DFT results

r2SCAN+U predicts that Tl2NiPtO6 (C2/m) has an energy of formation of -0.9 eV per atom.
r2SCAN+rVV10 predicts that Rb$_3$Ag$_2$NpBr$_9$ (P-3m1) has an energy of formation of -1.5 eV per atom.
DFT-r2SCAN gives LaRuPdGe$_2$ (I-4m2) an interband ε2 (3 eV) of 12 and an interband ε2 (5 eV) of 9.8.
r2SCAN+rVV10 gives silver(II) chloride (AgCl$_2$) (C2/m) a volume of 24 Å³ per atom.
r2SCAN+U predicts that Sr2FeAlO6 (P4/mmm) has a colour CIELAB (L*) of 54, a colour CIELAB (a*) of -2, a colour CIELAB (b*) of -13 and a colour CIELAB (C*) of 13.
DFT-r2SCAN predicts that Sc2Zr3Al3 (Pm) has a plasma frequency of 1.73 eV, a rms Fermi velocity of 1.96 ×10⁵ m/s, a resistivity times mean free path of 34.8 ×10⁻¹⁶ Ω m², a lowest plasma frequency of 1.51 eV, a highest plasma frequency of 1.96 eV and a resistivity times mean free path along best axis of 28.4 ×10⁻¹⁶ Ω m².
r2SCAN+rVV10 gives AgHg$_2$InS$_4$ (I-42m) a mean Bader charge (Ag) of 0.43 e, a mean Bader charge (Hg) of 0.59 e, a mean Bader charge (In) of 1.34 e and a mean Bader charge (S) of -0.74 e.
DFT-r2SCAN predicts that NaNdMo$_2$O$_8$ (I-4) has a distance to the next valence band of 0.00 eV.
DFT-HSE06 predicts that Ca$_3$MnTa$_3$N$_8$ (R-3m) has a calculated band gap of 0.0 eV.
DFT-r2SCAN gives Ca$_2$LaIn$_3$ (Cmmm) (remark: metallic, and in good metals electrons carry most of the heat) a bulk over shear modulus of 1.81, a longitudinal sound speed of 3.72 km/s, a transverse sound speed of 2.10 km/s, a mean sound speed of 2.33 km/s, a Debye temperature of 225 K and a minimum lattice thermal conductivity of 0.46 W/(m K).
DFT-r2SCAN gives BaPdAg2In (Imm2) an interband ε2 (3 eV) of 6.9 and an interband ε2 (5 eV) of 3.6.
r2SCAN+rVV10 gives C$_{15}$H$_{13}$ClN$_2$O$_2$ (Cc) an electrons per atom (filled shells, N 2p) of 3.3, a band centre from the valence band top (filled shells, N 2p) of -5.46 eV, an electrons per atom (filled shells, Cl 3p) of 5.1 and a band centre from the valence band top (filled shells, Cl 3p) of -3.81 eV.